HfTaNb2C4 (P-6m2) (-2.25% uniaxial strain along [0001], other dimensions held) was studied in GGA-PBE, where its nearest-neighbor distance averaged over all atoms equals 2.159 angstrom, its d_min(Ta–first shell) equals 2.161 angstrom and its longest center-to-vertex distance in the Ta coordination polyhedron equals 2.164 angstrom.
Within GGA-PBEsol, Ga7P4As3 (R3) (+1% biaxial strain in the (0001) plane, other dimensions held) is found to have a nearest-neighbor distance averaged over all atoms of 2.388 angstrom, a d_min(P–first shell) of 2.369 angstrom and a longest center-to-vertex distance in the P coordination polyhedron of 2.394 angstrom.
Within GGA-PBE, hcp Ir (P63/mmc) (+3% biaxial strain in the (11-20) plane, other dimensions held) is found to have a nearest-neighbor distance averaged over all atoms of 2.748 angstrom, a d_min(Ir–first shell) of 2.748 angstrom and a longest center-to-vertex distance in the Ir coordination polyhedron of 2.810 angstrom.
Within GGA-PBEsol, N2SSeSn (I-4m2) (+2% uniaxial strain along [110], other dimensions held) is found to have a nearest-neighbor distance averaged over all atoms of 2.112 angstrom, a d_min(S–first shell) of 2.515 angstrom and a longest center-to-vertex distance in the S coordination polyhedron of 2.565 angstrom.
Within GGA-PBEsol, stannite-type CFTSe (+1.5% biaxial strain in the (001) plane, other dimensions held) is found to have a nearest-neighbor distance averaged over all atoms of 2.424 angstrom, a d_min(Se–first shell) of 2.382 angstrom and a longest center-to-vertex distance in the Se coordination polyhedron of 2.667 angstrom.
Within r2SCAN+D3(BJ), S6SnTaTi (P3m1) (+2% biaxial strain in the (0001) plane, other dimensions held) is found to have a nearest-neighbor distance averaged over all atoms of 2.499 angstrom, a d_min(S–first shell) of 2.453 angstrom and a longest center-to-vertex distance in the S coordination polyhedron of 2.543 angstrom.
Within PBE+D3(BJ), ClLiO2Se2 (Imm2) (on the lattice of LiS2O2Cl) is found to have a nearest-neighbor distance averaged over all atoms of 1.828 angstrom and an average first-shell bond length around the Se site of 2.188 angstrom.
Pb4S5Sn (I4/mmm) (on the lattice of Pb4SnSe5) was studied in GGA-PBEsol, where its nearest-neighbor distance averaged over all atoms equals 2.966 angstrom and its average distance from the S site to its 6 nearest neighbors equals 3.036 angstrom.
A sheet of V3Se4 was studied in GGA-PBEsol, where its nearest-neighbor distance averaged over all atoms equals 2.495 angstrom, its z_max − z_min of the atomic positions equals 9.614 angstrom, its a-axis length equals 3.454 angstrom and its average first-shell bond length around the V site equals 2.918 angstrom.
Within GGA-PBEsol, CdSnO3 (cadmium metastannate) (C2/m) (+2.4% biaxial strain in the (100) plane, other dimensions held) is found to have a nearest-neighbor distance averaged over all atoms of 2.070 angstrom, a d_min(O–first shell) of 2.013 angstrom and a longest center-to-vertex distance in the O coordination polyhedron of 2.277 angstrom.
Ca2S3Si2Te3 (C2/m) (on the lattice of Cd2Si2S3Te3) was studied in rev-vdW-DF2, where its nearest-neighbor distance averaged over all atoms equals 2.507 angstrom and its average distance from the Ca site to its 6 nearest neighbors equals 2.868 angstrom.
Al6NiRh2Ru3 (Immm) (+3% shear strain between [001] and [100]) was studied in GGA-PBE, where its nearest-neighbor distance averaged over all atoms equals 2.567 angstrom, its d_min(Rh–first shell) equals 2.578 angstrom and its longest center-to-vertex distance in the Rh coordination polyhedron equals 2.587 angstrom.